Computed values

GaN, Zn_Ga–Zn_Ga, charge -1, spin 1/2, about Cs symmetry, nucleus: Ga with 4 N at 1.93 to 1.95 Å, 1.93 Å from the atom with the most spin | HSE06 (remark: the isotropic part lacks core polarization) | smallest-magnitude principal value of the ⁶⁹Ga hyperfine tensor -82.3 MHz | intermediate-magnitude principal value of the ⁶⁹Ga hyperfine tensor -83.2 MHz | largest-magnitude principal value of the ⁶⁹Ga hyperfine tensor -87.9 MHz